Simulation summary

AgSbTe(101) surface in C2/m; r2SCAN+rVV10 (remark: perhaps lowered by a distortion); surface energy σ 0.36 J m⁻²